DFT results

[rev-vdW-DF2 with HSE06 band edges] 2H-MoSe2, interstitial Cr (Cr_i), atoms exchanged with reservoirs of the pure elements (remark: a lower state may be missing; not checked against measurements): formation energy with Fermi level in mid gap = 2.10 eV, most stable charge with Fermi level in mid gap = 1 e
[rev-vdW-DF2 with HSE06 band edges] tetragonal PbTiO3, interstitial Ar (Ar_i), atoms exchanged with reservoirs of the pure elements (remark: a lower state may be missing; the guest may have taken a host atom's site; not checked against measurements): formation energy with Fermi level in mid gap = 4.87 eV, most stable charge with Fermi level in mid gap = 0.00 e
[hybrid DFT (HSE06)] clausthalite (PbSe), interstitial Au (Au_i), atoms exchanged with reservoirs of the pure elements (remark: a lower state may be missing; not checked against measurements): formation energy with Fermi level in mid gap = 1.32 eV, most stable charge with Fermi level in mid gap = 1 e, formation energy with Fermi level at valence band top (charge +1) = 0.96 eV
[rev-vdW-DF2 with HSE06 band edges] zinc-blende ZnS (F-43m), interstitial Ar, with the pure elements as reservoirs (remark: a lower state may be missing; not checked against measurements): formation energy with Fermi level in mid gap = 4.60 eV, most stable charge with Fermi level in mid gap = 0.00 e
[hybrid DFT (HSE06)] ordered Mg0.5Zn0.5O (Pmc21), Cu atom occupying a Mg lattice site (CuMg), chemically ordered alloy, elemental reservoirs (Δμi = 0 for all species) (remark: not checked against measurements): formation energy with Fermi level in mid gap = 4.62 eV, most stable charge with Fermi level in mid gap = 0.00 e, formation energy with Fermi level at valence band top (charge +1) = 3.94 eV, formation energy with Fermi level at valence band top (charge 0) = 4.62 eV, formation energy with Fermi level at valence band top (charge -1) = 8.07 eV
[hybrid DFT (HSE06)] Aurivillius-phase SrBi2Ta2O9 (Cmc21), Er atom occupying a Sr lattice site (ErSr), atoms exchanged with reservoirs of the pure elements (remark: the guest's 4f shell is frozen; not checked against measurements): formation energy with Fermi level in mid gap = -2.05 eV, most stable charge with Fermi level in mid gap = 1 e, formation energy with Fermi level at valence band top (charge +1) = -3.93 eV
[rev-vdW-DF2 with HSE06 band edges] rhombohedral Sb2Te3 (R-3m), Rh on Sb's site, with the pure elements as reservoirs (remark: an unsure finite-size correction; not checked against measurements): formation energy with Fermi level in mid gap = -0.05 eV, most stable charge with Fermi level in mid gap = 0.00 e
[hybrid DFT (HSE06)] ordered In0.5Al0.5P (P-4m2), La atom occupying an Al lattice site (LaAl), atoms exchanged with reservoirs of the pure elements (remark: a hybrid suits this metal reservoir poorly; not checked against measurements): formation energy with Fermi level in mid gap = -0.05 eV, most stable charge with Fermi level in mid gap = 0.00 e, formation energy with Fermi level at valence band top (charge 0) = -0.05 eV
[hybrid DFT (HSE06)] ordered Mg0.125Zn0.875Se (F-43m), Hf atom occupying a Zn lattice site (HfZn), ordered alloy, Wyckoff 4b, NN: 4 Se, d_avg = 2.47 Å, Δμi = 0 vs. pure elements (remark: a lower state may be missing; a hybrid suits this metal reservoir poorly; not checked against measurements): formation energy with Fermi level in mid gap = 0.11 eV, most stable charge with Fermi level in mid gap = 2 e, formation energy with Fermi level at valence band top (charge +2) = -2.38 eV, formation energy with Fermi level at valence band top (charge +1) = -0.67 eV
[rev-vdW-DF2 with HSE06 band edges] InN, interstitial K (K_i), atoms exchanged with reservoirs of the pure elements (remark: an unsure finite-size correction; a lower state may be missing; not checked against measurements): formation energy with Fermi level in mid gap = 2.64 eV, most stable charge with Fermi level in mid gap = 1 e
[rev-vdW-DF2 with HSE06 band edges] B20 RuSi, interstitial Ag (Ag_i), atoms exchanged with reservoirs of the pure elements (remark: an unsure finite-size correction; a lower state may be missing; the guest may have taken a host atom's site; not checked against measurements): formation energy with Fermi level in mid gap = 6.74 eV, most stable charge with Fermi level in mid gap = 1 e
[hybrid DFT (HSE06)] hexagonal La2O3, Ga atom occupying a La lattice site (GaLa), atoms exchanged with reservoirs of the pure elements (remark: a hybrid suits this metal reservoir poorly; not checked against measurements): formation energy with Fermi level in mid gap = 4.59 eV, most stable charge with Fermi level in mid gap = 0.00 e, formation energy with Fermi level at valence band top (charge +3) = 1.93 eV, formation energy with Fermi level at valence band top (charge +2) = 2.41 eV, formation energy with Fermi level at valence band top (charge 0) = 4.59 eV, formation energy with Fermi level at valence band top (charge -2) = 12.68 eV
[r2SCAN with HSE06 band edges] ordered In0.25Al0.75P (P-43m), interstitial Ru (Ru_i), chemically ordered alloy, elemental reservoirs (Δμi = 0 for all species) (remark: a lower state may be missing; not checked against measurements): formation energy with Fermi level in mid gap = 2.44 eV, most stable charge with Fermi level in mid gap = 1 e
[hybrid DFT (HSE06)] luzonite Ga3AlAs4 (P-43m), Ni on Al's site, an ordered alloy, with the pure elements as reservoirs (remark: a hybrid suits this metal reservoir poorly; not checked against measurements): formation energy with Fermi level in mid gap = 1.37 eV, most stable charge with Fermi level in mid gap = -1 e, formation energy with Fermi level at valence band top (charge 0) = 1.97 eV, formation energy with Fermi level at valence band top (charge -1) = 2.21 eV, formation energy with Fermi level at valence band top (charge -2) = 3.63 eV
[r2SCAN with HSE06 band edges] PbZrO3 (Pbam), interstitial As, with the pure elements as reservoirs (remark: a lower state may be missing; not checked against measurements): formation energy with Fermi level in mid gap = 2.99 eV, most stable charge with Fermi level in mid gap = 3 e
[r2SCAN+rVV10 with HSE06 band edges] galena (PbS) (Fm-3m), interstitial C (C_i), atoms exchanged with reservoirs of the pure elements (remark: a lower state may be missing; not checked against measurements): formation energy with Fermi level in mid gap = 4.42 eV, most stable charge with Fermi level in mid gap = 0.00 e